[LAK] PbCd₃S₄ (No. 6), +2.25% (001) biaxial strain, out-of-plane dimension fixed: average electron effective mass = 0.30 m_0
[LDA] C₂₆H₁₈Se₂ (No. 2), 2 GPa (remark: doubtful: the result may have an error that comes from the set-up or the analysis): average electron effective mass = 5.11 m_0
[MGGAC] Na₂PbSiSe₄ (No. 121) (remark: doubtful): average electron effective mass = 0.60 m_0
[r2SCAN+D3(BJ)] thiourea (No. 26): average electron effective mass = 2.14 m_0
[r2SCAN] vacancy-ordered double perovskite Rb₂SeBr₆, 8 GPa: average electron effective mass = 0.24 m_0
[PBEsol] La₄SiO₈ (No. 12): average electron effective mass = 0.63 m_0
[PBEsol] Cs3Rb2CuSbP (R3m): average electron effective mass = 0.21 m_0
[MVS] Y₂H₂FBr₃ (No. 156): average electron effective mass = 3.23 m_0